According to DD-r2SCANH, GaInN<sub>3</sub>Sc [P-3m1, trigonal] has a calculated maximum bandgap in the neighbourhood of the Fermi energy of 2.854 eV and a calculated gap between the highest occupied and lowest unoccupied levels of 2.854 eV.

At the BLYP level, the Sb<sub>As</sub> defect in As<sub>2</sub>BaNbNi [I-4m2, tetragonal] (1 out of 10) shows a DOS near E<sub>F</sub> (about ±0.4 eV) of 0.717 states/eV per atom.

At the r2SCAN+rVV10 level, the F<sub>O</sub> defect in a sheet of nickel(IV) oxide (NiO<sub>2</sub>) (1 out of 24) (remark: doubtful) shows an IP of 7.51 eV.

At the PBEsol level, FeMn2CoNi8 [P-31m] shows an elastic stiffness coefficient c<sub>13</sub> of 96.30 GPa, an elastic stiffness coefficient c<sub>33</sub> of 405.1 GPa, an elastic stiffness coefficient c<sub>44</sub> of 82.38 GPa, a highest phonon frequency at q = 0 for the cell used in the calculation of 303.3 cm-1, a largest single-site spin moment (m<sub>max</sub>) of 2.766 Bohr magnetons and a ν<sub>H</sub> of 0.280.

According to PBEsol, a (1 0 0)-oriented As<sub>2</sub>Ba<sub>4</sub>O surface [I4mm, tetragonal] (t<sub>film</sub> = 5.1 Å) has a specific surface energy of 0.37 J/m2.

According to r2SCAN+rVV10, a (11-20)-oriented CoCuSn<sub>4</sub> surface [R-3m, rhombohedral] (t<sub>film</sub> = 8.8 Å) has a work function of 4.41 eV.

At the optB88-vdW level, YScRuAg [P4mm] (remark: doubtful) shows an average electron speed at the Fermi level of 4.252 10⁵ m/s.

According to PBEsol, a (11-20)-oriented CsF<sub>6</sub>Pt surface [R-3m, rhombohedral] (t<sub>film</sub> = 8.0 Å) has a work function of 7.85 eV.

According to HSE06, Sc2Cu2In [P4/mbm] has a DOS near E<sub>F</sub> (about ±0.2 eV) of 0.597 states/eV per atom.

At the PBEsol level, the (010) surface of CuZnGaSe3 [Cm] (4.0 Å film) shows an EA of 3.65 eV.

According to r²SCAN, the (010) surface of FrRbO4 [C2/m] (6.4 Å film) has a specific surface energy of 0.28 J/m2.

According to LDA, Pt substituting for Ag in Y4AgIn [P4/mmm] (1 in 4) has a DOS near E<sub>F</sub> (about ±0.4 eV) of 1.217 states/eV per atom.

According to r²SCAN, a (1 0 0)-oriented AsCaGeRu<sub>2</sub> surface [I4mm, tetragonal] (t<sub>film</sub> = 6.3 Å) has a work function of 4.23 eV.

At the HSE12s level, the Pb<sub>Sb</sub> defect in BaLaPd<sub>2</sub>Sb<sub>2</sub> [P-3m1, trigonal] (1 out of 8) shows a DOS near E<sub>F</sub> (about ±0.4 eV) of 0.336 states/eV per atom.

According to PBEsol, the Ru<sub>Ti</sub> defect in NiAs-type titanium(II) sulfide (1 out of 18) has a ΔE<sub>sub</sub> of 2.90 eV.

According to r2SCAN+SOC, the (100) surface of Zr2Rh2Au [P4/mbm] (3.7 Å film) has a DOS near E<sub>F</sub> (about ±0.2 eV) of 1.204 states/eV per atom.